1. post-perovskite Fe<sub>2</sub>O<sub>3</sub>, -1.2% biaxial strain in the (010) plane: DFT (r2SCAN) net magnetic moment μ 1.97 Bohr magnetons per atom; vs measured: unstrained Fe2O3 (γ (maghemite), cubic): saturation moment per atom = 0.48 μB